DFT results

formula	space group	functional	remark	energy of mixing from YIr and YAg in the Pm-3m structure [meV/atom]
Y₃Ag₂Ir	P3̄m1	LDA (VWN)	doubtful: it includes the strain energy of another functional's geometry	-34.94